Formula & Space group & Theory & Result \\
\hline
iron trialuminide (FeAl3) & P42/mnm, tetragonal & r²SCAN & mean Bader charge on iron atoms -4.73 e; mean Bader charge on aluminum atoms 1.58 e \\
Tl3CeBi2Se6 & C2/m & r2SCAN+rVV10 & mean Bader charge on thallium atoms 0.55 e; mean Bader charge on cerium atoms 1.79 e; mean Bader charge on bismuth atoms 1.15 e; mean Bader charge on selenium atoms -0.96 e \\
AuCu2Pd & I4/mmm, tetragonal & r²SCAN & mean Bader charge on palladium atoms -0.20 e; mean Bader charge on copper atoms 0.31 e; mean Bader charge on gold atoms -0.42 e \\
Ni6Pt2Ge & C2/m & r²SCAN & mean Bader charge on nickel atoms 0.11 e; mean Bader charge on platinum atoms -0.43 e; mean Bader charge on germanium atoms 0.18 e \\
Al2AuZr & Cmcm, orthorhombic & r²SCAN & mean Bader charge on zirconium atoms 1.36 e; mean Bader charge on gold atoms -2.92 e; mean Bader charge on aluminum atoms 0.78 e \\
NaSeO2Cl & P21/m & r²SCAN & mean Bader charge on sodium atoms 0.89 e; mean Bader charge on selenium atoms 2.04 e; mean Bader charge on chlorine atoms -0.78 e; mean Bader charge on oxygen atoms -1.07 e \\
Ba8Sb3PI4 & R-3m, rhombohedral & r2SCAN+rVV10 & mean Bader charge on barium atoms 1.35 e; mean Bader charge on antimony atoms -1.84 e; mean Bader charge on phosphorus atoms -1.93 e; mean Bader charge on iodine atoms -0.84 e \\
PuInNa2Te4 & P2/m, monoclinic & r2SCAN+rVV10 & mean Bader charge on sodium atoms 0.85 e; mean Bader charge on indium atoms 0.95 e; mean Bader charge on plutonium atoms 1.61 e; mean Bader charge on tellurium atoms -1.06 e \\
AlGa2Nb5 & I4/mcm, tetragonal & r²SCAN & mean Bader charge on niobium atoms 0.46 e; mean Bader charge on gallium atoms -0.94 e; mean Bader charge on aluminum atoms -0.41 e \\
Y8SiP3Se4 & R-3m, rhombohedral & r²SCAN & mean Bader charge on yttrium atoms 1.78 e; mean Bader charge on silicon atoms -2.16 e; mean Bader charge on phosphorus atoms -2.03 e; mean Bader charge on selenium atoms -1.51 e \\
YSrON & Pbcm, orthorhombic & r²SCAN & mean Bader charge on strontium atoms 1.51 e; mean Bader charge on yttrium atoms 1.99 e; mean Bader charge on oxygen atoms -1.52 e; mean Bader charge on nitrogen atoms -1.98 e \\
IrTa6Sb & Pm-3, cubic & r²SCAN & mean Bader charge on tantalum atoms 0.56 e; mean Bader charge on iridium atoms -2.20 e; mean Bader charge on antimony atoms -1.18 e \\